formula & system & theory & remark & energy of the saddle point relative to the starting site (without zero-point energy) [eV] \\
\hline
inward transport of atomic nitrogen at the silicon-terminated (112) facet of MoSi$_{2}$ in its tetragonal form & adsorbed nitrogen at 4.8 atoms per nm² (4 per cell), only the most loosely bound atom below the surface, moving from its most favorable site at most 2.15 Å deep to the most favorable one between 2.15 and 4.3 Å deep & BEEF-vdW on rescaled rev-vdW-DF2 geometries & not checked against measurements; not the effective barrier, as the route passes a lower minimum that would trap the atom & 1.75 \\
out-diffusion of B at the ε-TaN(10$\bar{1}$1) surface terminated by N & boron at 1.2 atoms/nm², resurfacing from the most favorable site at most 2.15 Å deep to the most favorable surface site & BEEF-vdW on rescaled rev-vdW-DF2 geometries & not checked against measurements; metastable, as a structure with a displaced host atom lies over 1 eV lower; a lower route may have been missed; the saddle leads to a state with a displaced host atom; not the effective barrier, as the route passes a lower minimum that would trap the atom & 0.66 \\